First-principles data

Calculations on an O atom (bonded to 1 In, 1 Ga and 1 Zn; 2.99 Å from the defect) at interstitial H (charge -1; as a hydroxyl; nearest metals Zn at 2.5 Å, Ga at 2.6 Å, In at 2.7 Å, Zn at 2.8 Å and Ga at 3.0 Å) in amorphous InGaZnO₄ with a low mass density of 5.53 g cm⁻³ with HSE06 on r²SCAN geometries (remark: such values missed their lab check; a learned potential made the glass; the structure isn't a minimum in HSE06; metals trap two of the electrons, and in HSE06 such forms are almost never as stable as charge +1; includes a lasting rearrangement of the glass) yield a quadrupole coupling C_Q of ¹⁷O of 4.53 MHz.